First-principles data

SCAN+rVV10 run on orthorhombic Ba5CaAs6 in Amm2 (remark: doubtful: it includes the strain energy of another functional's geometry) finished: energy of mixing from CaAs and BaAs in the P-62m structure = 13.52 meV/atom
r²SCAN run on hexagonal ordered Ba0.5Ca0.5As in P-62m finished: energy of mixing from CaAs and BaAs in the P-62m structure = 31.60 meV/atom